Simulation summary

We ran r²SCAN+rVV10 on ordered BaMg₂Sn₁.₅Ge₀.₅ (P-4m2) and found that its average DOS within approximately ±0.4 eV of the Fermi level is 0.272 states/eV per atom.
When Y substituting for La (18-fold site) in La2CoPd3Ge4 (P4mm) (1 in 8) is calculated with HSE12, the average DOS within approximately ±0.4 eV of the Fermi level is 0.420 states/eV per atom.
We ran PBEsol on CaTi₂O₄ (Cmcm) and found that its average DOS within approximately ±0.4 eV of the Fermi level is 0.411 states/eV per atom.
When an In-for-Fe substitution (InFe) in cubic strontium ferrate(IV) (1 of 7 replaced) is calculated with MS-B86bl, the average DOS within approximately ±0.4 eV of the Fermi level is 0.174 states/eV per atom, the spin polarization near the Fermi level is -9.81 %, the total magnetic moment per cell is 22.69 Bohr magnetons and the maximum local spin moment is 3.142 Bohr magnetons.
We ran r2SCAN on CaNb₆Sn₆ (P6/mmm) and found that its average DOS within approximately ±0.4 eV of the Fermi level is 0.465 states/eV per atom.
When a Zr-for-Hf substitution (ZrHf) (site 2 of 4) in ordered HfS₀.₇₅SeTe₀.₂₅ (P3m1) (1 of 12 replaced) is calculated with PBEsol, the average DOS within approximately ±0.4 eV of the Fermi level is 0.210 states/eV per atom.
We ran PBEsol on a neutral Ta-on-Hf antisite (site 1 of 2) in Hf4TaC5 (R-3m) (30-atom cell) and found that its average DOS within approximately ±0.4 eV of the Fermi level is 0.217 states/eV per atom.
We ran mBEEF on CaLa₆Te₈ (I4/mmm) (remark: doubtful) and found that its average DOS within approximately ±0.4 eV of the Fermi level is 0.522 states/eV per atom.